Computed values

Compound, Symmetry, System, experiment, Method, Remark, Result
SnGeSeTe, R3m, -, -, DFT (PBEsol), -, lattice constant a 4.174 Å; lattice constant c 20.86 Å; density 6.300 g/cm³; mean distance to the nearest neighbour 2.852 Å; shortest distance between two atoms 2.852 Å
NiAl6(11-20) slab, R-3m, 5.6 Å film, -, DFT (PBEsol), -, work function 4.2 eV
Zn5S2Te3, R3m, -, -, Stillinger-Weber (force field), -, shear modulus (Hill average) 34.05 GPa; Young's modulus (Hill average) 90.53 GPa; elastic constant C11 160.6 GPa; elastic constant C12 78.60 GPa; elastic constant C13 54.59 GPa; elastic constant C33 116.8 GPa
Ag2Cu3Al5(010) slab, C2/m, 8.3 Å film, -, revPBE+D3(BJ), doubtful: it includes the strain energy of another functional's geometry, surface energy 1.9 J/m²
Ga6P3Sb2As, C2, "(100) surface, 12.3 Å film", -, HSE06@PBE, -, computed band gap 1.4 eV
NbAs2, C2/m, "As_Nb (q = 0) defect, 36-atom cell, As-rich", -, DFT (PBEsol), doubtful: it includes the strain energy of another functional's geometry, defect formation energy 2.0 eV
1T-NbS2, -, "S_i (q = 0) defect, under +1% of biaxial strain in the (0001) plane, 27-atom cell", -, PBE+D3(BJ), -, density of states within about 0.4 eV of the Fermi level 0.374 states/eV per atom
ZrN, I4/mmm, under -0.75% of biaxial strain in the (001) plane, -, DFT (PBE), -, lattice constant a 3.224 Å; lattice constant c 4.609 Å
MoReS4, Cc, "2D slab, 2 layers", -, r2SCAN+D3(BJ), -, work function 4.5 eV
GeBi2Te4, -, "2D slab, under +1% of biaxial strain in its plane", -, DFT (PBE), -, computed widest gap near the Fermi level 0.320 eV; computed gap between filled and empty levels 0.320 eV
CSi7, R3, "P substituting for Si (site 3 of 3), 1 in 28", -, WC, -, density of states within about 0.4 eV of the Fermi level 0.209 states/eV per atom
wurtzite MgO(10-10) slab, -, 14.3 Å film, MgO (Fm-3m): ionisation energy 9.1 eV (UPS), HSE03, -, ionization potential 6.4 eV
sinoite (Si2N2O), -, "(010) surface, 11.0 Å film", -, DFT (PBEsol), -, surface energy 2.2 J/m²
LaCuOSe(100) slab, P4/nmm, 8.0 Å film, -, r2SCAN meta-GGA, -, ionization potential 3.6 eV
ZrIn3CN3, Pm-3m, -, -, WC, doubtful: it includes the strain energy of another functional's geometry, energy of mixing from In4CN3 and Zr4CN3 in the Pm-3m structure 55.33 meV/atom
HfZrSn2S8, Pm, -, -, r2SCAN+D3(BJ), -, volume 23 Å³ per atom
fluorite-type CoSi2, Fm-3m, "(111) surface, 6.1 Å film", -, vdW-DF-cx, doubtful: it includes the strain energy of another functional's geometry, surface energy 1.8 J/m²
Cs2SnBr2I4(101) slab, I4/mmm, 20.5 Å film, -, vdW-DF2, -, ionization potential 5.6 eV
TiSiO4(100) slab, Cmmm, 12.6 Å film, -, HSE06 hybrid DFT, -, computed band gap 2.9 eV
Ge2SnSiO8, P1, -, -, DFT (PBEsol), -, volume 16 Å³ per atom
FeNiB2(010) slab, Pmc21, 11.7 Å film, -, DFT (PBEsol), doubtful, surface energy 3.2 J/m²
CsGaS2-mC16(001) slab, C2/c, 13.8 Å film, -, HSE06@PBE, -, computed band gap 3.7 eV
GaAlN2, Pmc21, "Ge_Ga defect, 1 in 8", -, DFT (PBE), -, lattice constant a 3.186 Å; lattice constant b 5.500 Å; lattice constant c 5.174 Å; mean distance from the doped site to its 4 nearest neighbours 1.948 Å; change in volume per atom 1.266 %
WPt(110) slab, P4/mmm, 11.6 Å film, -, DFT (PBE), -, surface energy 2.6 J/m²
Ge4Te3Se, R3m, -, -, PET-OMAD-S (machine-learned potential), -, bulk modulus 40 GPa
In3Sb, Pmm2, -, -, DFT-LDA, -, volume 25 Å³ per atom
Al6P2As3Sb, Cm, -, -, PBEsol+D3, -, volume 23 Å³ per atom
NbWS3Se, P3m1, -, -, DFT-LDA, -, density of states within about 0.4 eV of the Fermi level 0.380 states/eV per atom
Ru2Sb2TeS(001) slab, P21, 6.0 Å film, -, DFT (PBEsol), doubtful: it includes the strain energy of another functional's geometry, surface energy 1.7 J/m²
IrSbS(100) slab, Pmn21, 9.6 Å film, -, RPBE, -, work function 4.7 eV
SnSi2C3, I-4m2, -, -, PBE+D3(BJ), -, computed widest gap near the Fermi level 1.315 eV; computed gap between filled and empty levels 1.315 eV
FePtSb, P-62m, -, -, r2SCAN meta-GGA, -, computed band gap 0.0 eV